* CoSi$_2$ (Fm-3m), chemical (antisite) disorder, chemical long-range order 0.50 (1 ordered, 0 random), started with aligned moments, static atoms, averaged over all directions: PBEsol + Kubo-Greenwood (remark: not checked against measurements; the lattice partly rebuilt itself on relaxing; a cell changed shape, which a film might not allow; not fully relaxed) residual resistivity of one spin channel alone (spin parallel to the starting moments) 370 μΩ cm, residual resistivity of one spin channel alone (spin antiparallel to the starting moments) 390 μΩ cm
* Ru$_2$Al$_3$ (I4/mmm), randomly distributed substitutional Ru on Al sites, defect concentration 20% on the Al sublattice, 12.0 per 100 sites overall, FM starting configuration, frozen lattice, orientationally averaged: PBEsol + Kubo-Greenwood (remark: a cell changed shape, which a film might not allow) residual resistivity of one spin channel alone (spin parallel to the starting moments) 510 μΩ cm, residual resistivity of one spin channel alone (spin antiparallel to the starting moments) 500 μΩ cm